Computed values

When an O atom (in HO2; bonded to O, and to Hf of the surface) of reacted H2O2 (split into HO2 (on Hf) and H (on O)) on bare m-HfO2(001) surface (surface coverage 0.95 nm⁻²) is calculated with r2SCAN on r2SCAN+rVV10 geometries (remark: the surface is metastable, as it has a lower form; other products may be lower), the initial-state Bader charge of O (no core hole) is -0.64 e.

We ran r2SCAN meta-GGA on a complex of a P substitutional on Si and the H interstitial (P_Si–H_i) in zircon-type hafnium orthosilicate (charge state 0) and found that its ⟨q_Bader⟩ over 3 O atoms at 1.7 Å from the defect centre is -1.43 e, its net Bader charge of one oxygen atom located 2.4 Å from the centre of the defect is -1.43 e, its net Bader charge of one oxygen atom located 2.6 Å from the centre of the defect is -1.47 e, its net Bader charge of one silicon atom located 2.7 Å from the centre of the defect is 3.18 e, its net Bader charge of one hafnium atom located 2.8 Å from the centre of the defect is 2.73 e and its ⟨q_Bader⟩ over 2 O atoms at 2.8 Å from the defect centre is -1.48 e.